crystal; space group; method; rms group velocity of electrons at the Fermi energy [10⁵ m/s]; in-plane ⟨ωp⟩ (r2SCAN) [eV]
1T-TaSe2; P-3m1; r²SCAN; 5.94; 5.24